Computed values

amorphous SiO2 with an areal fluorine density of 4.1 atoms/nm², etch step (*O)2SiF2 + COF2(g) → (*O)SiF3 + *OCOF (COF2 breaking the Si-O back bond), at the Si that starts bonded to F at 1.56, F at 1.58, O at 1.60 and O at 1.61 Å, whose 1.61 Å bond breaks, 1.45 nm² cell; r²SCAN+rVV10 (remark: one patch of a glass that a learned potential made; one site of one small amorphous model; the surface is metastable, as it has a lower form; charges from the smooth valence density); net Bader charge on the atoms originating from the gas at the transition state: -0.27 e; total Bader charge of the gas-derived atoms in the adsorbed product state: -0.27 e